[r2SCAN+rVV10 shifted to the HSE06 gap] K₃ErY₂Se₆ (space group No. 12) (remark: 4f levels left out): direct optical absorption onset E_onset at 1 μm⁻¹ = 3.62 eV, calculated offset of the absorption onset above the band gap = 0.86 eV, direct optical absorption onset E_onset at 10 μm⁻¹ = 3.70 eV, coefficient of direct absorption for 589 nm light = 0.00 per μm, theoretical maximum power conversion efficiency of a 0.5 μm thick solar cell from direct absorption = 0.6 %
[r2SCAN] Sr₃Au₃Al₂ (space group No. 63): bare Drude plasma energy = 2.59 eV, smallest principal Drude plasma energy ħω_p = 1.71 eV, lowest bulk plasmon energy = 8.65 eV, −Re(ε)/Im(ε) at a wavelength of 633 nm = 0.57, solar absorptance of an opaque sample = 38 %, daylight transmission at 10 nm thickness = 35 %
[r2SCAN] Ti₅NbGa₄ (space group No. 123) (remark: elastically unstable): mass per unit volume = 6.32 g/cm^3
[HSE06] Cs₃Ca₂Br₃Cl₄ (space group No. 71): calculated band-gap energy = 5.91 eV
[r2SCAN] Ca₂Pt₃AuZn₄ (space group No. 115): ρλ along the worst axis = 17.1 ×10⁻¹⁶ Ω m²
[r2SCAN+rVV10] C7H2AgI3O2 (space group P21/c): H–C nearest-neighbor distance = 1.08 Å, C–O nearest-neighbor distance = 1.25 Å, nearest-neighbour spacing d(C–C) = 1.39 Å, C–I nearest-neighbor distance = 2.10 Å, Ag–O nearest-neighbor distance = 2.23 Å
[r2SCAN+rVV10 shifted to the HSE06 gap] CsPbInCl₆ (space group No. 149): ordinary index no at 589 nm (E ⊥ c) = 1.77, real part of the refractive index for E ∥ c at 589 nm = 1.74
[r2SCAN] Mg₈Ni₂In₃ (space group No. 65): reflectivity for light of wavelength 450 nm = 70 %, reflectivity for light of wavelength 550 nm = 70 %, reflectivity for light of wavelength 633 nm = 69 %, reflectivity for light of wavelength 650 nm = 69 %
[r2SCAN] Ti3CrIn2C2 (space group P3m1): abs. cross section per particle volume (small sphere in water, 400–700 nm) = 13 μm²/μm³, abs. cross section per particle volume (small sphere in water, 700–1350 nm) = 4.6 μm²/μm³
[r2SCAN+rVV10] Tl₂BiInBr₆ (space group No. 146): V/N = 35.4 Å^3/atom
[r2SCAN] Mg₅Rh₄Pt (space group No. 123): E_form = -0.56 eV/atom
[r2SCAN] Na₃InF₆ (space group No. 148): E_form = -2.94 eV/atom